Simulation summary

* a C vacancy near the interface of SiO2 on 4H-SiC(11-20), 2.2 Å into the 4H-SiC from interface 2, at a site bonded to 4 Si: TASK (remark: one site in one model; the defect moves or rebonds away from this site; the same calculation in HSE06 missed its lab check) (+1/0) charge transition level above the VBM of 4H-SiC 1.33 eV